First-principles data

GGA-PBE run on CSi3 (space group Pmma) finished: density of states within about 0.2 eV of the Fermi level = 0.149 states/eV per atom
r²SCAN run on Hf2NCl (space group P-6m2, #187) finished: density of states within about 0.2 eV of the Fermi level = 0.282 states/eV per atom, mean Fermi velocity = 4.496 10⁵ m/s
GGA-PBE run on Hf2Zr2CN2 (space group R3m) finished: density of states within about 0.2 eV of the Fermi level = 0.411 states/eV per atom
LAK run on TaVSe5 (space group I4mm, #107), at a pressure of 4 GPa finished: density of states within about 0.2 eV of the Fermi level = 0.578 states/eV per atom